Calculated properties

r2SCAN with semicore states run on InGaZnO4 (amorphous, low density, 5.53 g/cm³), Ga atom (bonded to 4 O at 1.79 to 1.92 Å), defect-free, melt-quenched sample 6 (remark: such values missed their lab check; a learned potential made the glass) finished: ⁷¹Ga quadrupolar coupling constant C_Q = -25.6 MHz